Calculated properties

Q: What does PET-OMAD-S (machine-learned potential) give for Au2TeS3 in Cc (remark: without LO-TO splitting)?
A: The highest zone-center phonon is 347 cm⁻¹.

Q: What does PET-OMat-S (machine-learned potential) give for Ba2Ni2SnSbGe4 in Amm2 (remark: without LO-TO splitting)?
A: The highest zone-center phonon is 188 cm⁻¹.